First-principles data

| compound | theory | mean Bader charge of Re [e] | mean Bader charge of Ru [e] |
|---|---|---|---|
| random hcp Ru0.75Re0.25 alloy | r2SCAN | 0.25 | -0.08 |